DFT results

crystal; symmetry; case; method; remark; result
orthorhombic MnGa2SbO8; Cmmm; -; AM05+U; -; "DOS within ~0.4 eV of EF 0.392 states/eV per atom; spin polarization near the Fermi level 51.66 %; maximum spin magnetic moment on a single atom 2.954 Bohr magnetons"
RhCo4; R-3m; (0001) surface, 10.1 Å film; DFT (PBEsol); -; γ_surf 2.42 J m⁻²
monoclinic ordered AgBr0.5Cl1.5; Pm; ultrathin sheet, N = 2 layers; v2-sregTM; -; DOS within ~0.2 eV of EF 0.769 states/eV per atom
orthorhombic TaMoS4; Pmma; ultrathin sheet, number of layers: 1; r2SCAN+D3(BJ); -; ΔHf -1.07 eV atom⁻¹
orthorhombic MgCdHg3Te5; Imm2; (010) surface, slab thickness = 4.6 Å; AM05; -; E_vac − E_VBM 5.19 eV
TiW3; Fm-3m; (110) surface, 4.4 Å film; PET-OMAD-S (machine-learned potential); -; γ_surf 2.98 J m⁻²
monoclinic CuNiO2; C2/m; (100) surface, slab thickness = 12.1 Å; r2SCAN+rVV10; doubtful; electron affinity 4.45 eV
monoclinic Ni7Si3; C2/m; (100) surface, slab thickness = 17.9 Å; DFT (PBEsol); -; DOS within ~0.2 eV of EF 0.496 states/eV per atom